Simulation summary

| Formula | System | Method | Nuclear quadrupole coupling constant of ¹¹B [MHz] | Local spin population from Voronoi analysis [electrons] |
|---|---|---|---|---|
| h-BN | B–Al defect pair (B<sub>N</sub>–Al<sub>B</sub>), at the measured lattice, charge +1, spin 1/2, about Cs symmetry, nucleus: B with 2 B at 1.59 to 1.60 Å, part of the defect and with the most spin | r2SCAN on HSE06 geometries | -6.11 | 0.487 |